FePd2Co2Pt4 (Cm) was studied in PET-OMat-S (machine-learned potential), where its B$_{0}$ equals 145 GPa.
Within r²SCAN, tetragonal nickel zinc phosphide Ni$_{9}$ZnP$_{2}$ (P4/mmm, tetragonal) is found to have a B$_{0}$ of 217 GPa.